Task: estimate the r²SCAN result for Rh2Tc (P63/mmc).
Answer: average volume per atom 13.9 Å³/atom

Q: What does r²SCAN+rVV10 give for Cu2Rh2Sb (R-3m)?
A: The average volume per atom is 14.3 Å³/atom.